{"formula": "Zn7NiMg2O10", "sg": "Cm", "xc": "DFT (r2SCAN)", "net magnetic moment μ [μ_B/atom]": 0.10}
{"formula": "Fe3InO6", "sg": "R3", "case": "+1% biaxial strain in the (0001) plane", "xc": "DFT-PBEsol", "net magnetic moment μ [μ_B/atom]": 0.50}
{"formula": "Mn2In2Ca4O11", "sg": "P4/mmm", "xc": "DFT-PBE", "remark": "not the ground state", "net magnetic moment μ [μ_B/atom]": 0.32}
{"formula": "Al2NiTi", "sg": "I4/mmm", "case": "+4.5% uniaxial strain along [001]", "xc": "DFT-PBEsol", "net magnetic moment μ [μ_B/atom]": 0.00}